DFT results

The reaction PH2C(CH3)3(g) → PHC(CH3)3* + H* (dissociative adsorption) at the two atoms of one dimer (bare Ge and bare Ge) on otherwise hydrogen-terminated Ge(001) 2x1 surface (2.56 nm² cell) was studied in transition-state theory on HSE06-D3(BJ)//r2SCAN+rVV10 (remark: r2SCAN+rVV10 missed its lab check on barriers), where its log₁₀ of the first-order rate constant for reaction from the adsorbed state, in s⁻¹, at 300 °C equals 5.5, its log₁₀ of the first-order rate constant for reaction from the adsorbed state, in s⁻¹, at 400 °C equals 6.6 and its log₁₀ of the first-order rate constant for reaction from the adsorbed state, in s⁻¹, at 500 °C equals 7.4.

solid Rh(C8H12)(C7H7O) (C8H12 has SMILES CC1=C(C)C(C)=C1C, C7H7O has SMILES CC([O-])=C1C=CC=C1) (molecular crystal, space group P-1, 2 formula units per primitive cell, hypothetical packing copied from the Co analogue) was studied in rev-vdW-DF2, where its mean r(Rh–C) equals 2.183 Å, its shortest C···H contact between neighbouring molecules equals 2.63 Å, its shortest O···H contact between neighbouring molecules equals 2.41 Å, its shortest intermolecular H···H distance equals 2.30 Å and its shortest Rh···O contact between neighbouring molecules equals 4.31 Å.

dissociative attachment of an electron to an isolated SnCl$_4$(thf) molecule to give SnCl$_3$(thf) and an atomic chlorine anion (thf: tetrahydrofuran) was studied in PBE0-D3(BJ)//ωB97X-D3(BJ) (remark: not checked against measurements), where its thermochemical threshold E$_{th}$(0 K) equals -0.15 eV.

Within HSE06 on r2SCAN+rVV10 geometries, B3-type AlN with Sc at 25% cation-site occupancy (stress-free, one quasi-random Al36Sc12N48 cell) (remark: not checked against measurements) is found to have an energy relative to the wurtzite phase of 114.6 meV per formula unit.

The reaction Si-O + H2O → Si-OH + H-O of one molecule with one Si-O bond in FSG (SiOF) with 7 at.% F (modeled as Si$_{36}$F$_8$O$_{68}$) (at one 1.62 Å bond picked for a low transition state, with the attacked Si bonded to 1 F and 3 O, and the leaving O to 2 Si at an angle of 135° to the bond) was studied in rev-vdW-DF2 on r2SCAN+rVV10 geometries (remark: not checked against measurements; the glass is a bond-switching model), where its encounter complex energy relative to the infinitely separated molecule and glass equals -0.33 eV.

breakdown of Mo(CH$_2$CHCH$_2$)(CO) already adsorbed on molybdenum (110) into Mo(CO)* and CH$_2$CHCH$_2$* was studied in harmonic transition-state theory on r2SCAN+rVV10//rev-vdW-DF2 (remark: the same calculation in rev-vdW-DF2 missed its lab check on barriers), where its log10 of the forward rate constant in s⁻¹ at 200 °C equals 5.8, its log10 of the forward rate constant in s⁻¹ at 300 °C equals 7.0, its log10 of the forward rate constant in s⁻¹ at 400 °C equals 7.9 and its base-10 logarithm of the per-site reverse rate constant in s⁻¹ at 300 °C and unit coverages equals 9.4.

Within DFT (r2SCAN), F at the coincidence interface of Mo(110) with Si-terminated 3C-SiC(111) (one solute atom per 0.84 nm², matched at 6:5 surface cells, rotated by 19.5°, SiC strained by 2.3% and 0.2%) (remark: not checked against measurements; an idealized interface, with no sites tried inside the SiC; includes a transfer of charge that parted faces wouldn't have) is found to have a free-surface segregation energy of a solute from a substitutional site in bulk Mo to the SiC fracture surface (negative if bound) of -6.75 eV.

the gas-phase ion-pair formation e⁻ + MoO2Cl2(NHMe2) → MoO2Cl2⁻ + HNMe2⁺ + e⁻ was studied in B2GP-PLYP-D3(BJ)//ωB97X-D3(BJ) (remark: not checked against measurements), where its thermochemical threshold E$_{th}$(0 K) equals 6.81 eV.

Within PBEsol on r2SCAN geometries, S on Se's site at the coherent twin boundary on (111) in ZnSe in F-43m (a rotation twin, charge 0) (remark: not checked against measurements) is found to have an E$_{seg}$ at the site nearest the fault plane, negative for binding of 0.001 eV and a segregation energy at the lowest-energy site near the fault (negative = bound) of 0.000 eV.

Within r2SCAN + T-matrix and Boltzmann transport, a H$_{\mathrm{i}}$ center in ZnO (zinc oxide) (charge +1, no free-carrier scattering, 1e20 defects/cm³) (remark: this method missed its lab check on dopants that give free carriers; the defect's scattering is probably a little low; rough, as an atom is too loosely held to be harmonic) is found to have an average inverse relaxation time for phonon-defect scattering at 1.5 THz of 160 ns⁻¹, an average inverse relaxation time for phonon-defect scattering at 2 THz of 69 ns⁻¹, an average inverse relaxation time for phonon-defect scattering at 3 THz of 56 ns⁻¹ and an average inverse relaxation time for phonon-defect scattering at 4 THz of 53 ns⁻¹.

Within HSE06 ΔSCF on r2SCAN+rVV10 geometries, a Cl atom (in Cl3Si; bonded to Si, and to Zr of the surface; one of 2 alike) of the adsorbed product of the step O-H* + SiCl4 → O-SiCl3* + HCl on hydroxylated m-ZrO$_2$(-111) slab with 4.5 bridge-bonded OH per nm² of surface (coverage 0.75 per nm²) (remark: not checked against measurements; the product may have lower forms) is found to have a ΔBE(Cl 2p3/2) vs. Cl bonded to Si in SiCl$_4$(g) of -1.64 eV.

Within PBEsol ΔSCF on HSE06 geometries, an O atom (bonded to 2 Zr at 2.04 to 2.16 Å and 1 Hf at 2.07 Å; 2.4 Å from the defect's centre; 2.9 Å into the orthorhombic Hf0.5Zr0.5O2 from the interface) at an O vacancy (charge 0; 1.8 Å into the orthorhombic Hf0.5Zr0.5O2 from the interface) in a stack of orthorhombic Hf$_{0.5}$Zr$_{0.5}$O$_2$(100) slab supported on non-crystalline SiO$_2$ (remark: atoms' shifts narrowly missed their lab check; one small model of the interface; the alloy is an ordered stand-in) is found to have a ΔE$_B$(O 1s) relative to the same atom in the defect-free system of 0.31 eV, an initial-state contribution to the O 1s core-level shift relative to the same atom without the defect of 0.32 eV and a final-state relaxation contribution to the O 1s BE shift vs. the same atom with no defect of -0.01 eV.

the gas-phase dissociative ionization e⁻ + TaCl(NMe2) → Ta(NMe2)⁺ + Cl + 2 e⁻ was studied in ωB97M-V//ωB97X-D3(BJ) (remark: not checked against measurements; a ground state's spin is unsure; spin-contaminated), where its thermochemical threshold E$_{th}$(0 K) equals 11.72 eV.

Within DLPNO-CCSD(T)/CBS//B3LYP-D4 plus ωB97M-V/SMD solvation, the aqueous cleavage of the Si-Sn bond of SiH3-SnH3 (a cluster model of SiGeSn) by OH⁻ (3 further explicit waters, etchant at 1 mol/L, an alternative to the lowest path found, direct path with no adduct) (remark: this method missed its lab check; a structure keeps a stray imaginary mode) is found to have a Δ‡G at 25 °C (greatest increase from the reactants or any preceding local minimum) of 60.0 kJ/mol.

Within r2SCAN+rVV10, the reaction SiHCl3(g) → SiHCl2* + Cl* (dissociative adsorption) at two neighbouring rebonded atoms at a step's foot (bare Si and bare Si) on otherwise H-covered Si(001)-2×1 with rebonded SB steps (4.73 nm² cell) is found to have a formed Si-Si bond length in the final state (FS) of 2.34 Å and a d_Cl-Si (new bond, final state) of 2.08 Å.

the 5-cation-layer unsupported (011) slab of polar Pmn2_1 HfO$_2$ (indexed on a 3.4 × 5.1 × 3.8 Å cell, with 1 × (OH⁻ added on the positive face and H⁺ added on the negative face) per 43 Å² cell, faces named by its polarization as cut) was studied in r2SCAN+rVV10 (remark: not checked against measurements; the film left that phase as it relaxed, and what it became depends on the search; sensitive to the arrangement of H; the k-mesh can miss a band edge), where its ionization energy at the positive polar face equals 5.48 eV, its ionisation potential at the negatively polarised face equals 6.65 eV, its electron affinity (positive polarization face) equals 1.42 eV, its depth of the conduction band minimum below the vacuum level of the negative polar face equals 2.59 eV and its calculated bandgap (counting any surface states) equals 4.06 eV.